r2SCAN ΔSCF on r2SCAN+rVV10 geometries gives a surface Ta atom (bonded to 5 N, and to Cl of the adsorbate; 0.6 Å below the adsorbate-free surface's top heavy atom; one of 2 alike) beside intact adsorbed SiH2Cl2 on bare cubic TaN(100), distorted (coverage 0.65 per nm²) (remark: its lab check passed, but had no case like this; the thin slab distorts; the surface is metastable, as it has a lower form; the slab is probably too thin, so it may be 0.4 eV off; at best metastable, as a reacted form is lower) a Ta 4f7/2 relative binding energy (substrate line set to zero) of -0.11 eV, a Ta 4f7/2 initial-state shift vs. the substrate line of -0.21 eV and a Ta 4f7/2 XPS shift due to final-state effects, measured from the substrate's own peak of 0.10 eV.